DFT results

Crystal, Case, Functional, Remark, Result
an O vacancy with added 2 H near the interface of amorphous HfO2 on amorphous InGa3Zn2O8, 1.4 Å into the amorphous InGa3Zn2O8 from interface 1, HSE06, one site in one model; one charge is only metastable; the passivant doesn't stay bonded at the defect; includes a wider rearrangement of the stack; this method missed its lab check, transition level above valence band of amorphous InGa3Zn2O8 (+4/+3) 5.45 eV; transition level above valence band of amorphous InGa3Zn2O8 (+2/+1) 5.68 eV; transition level above valence band of amorphous InGa3Zn2O8 (+2/0) 4.04 eV
V_O + 2 H near the a-Al2O3/a-InGa3Zn2O8 interface, 0.7 Å into the a-Al2O3 from interface 1, r²SCAN, one site in one model; a metastable level in HSE06; includes a wider rearrangement of the stack; the same calculation in HSE06 missed its lab check, transition level above valence band of amorphous InGa3Zn2O8 (+1/0) 0.68 eV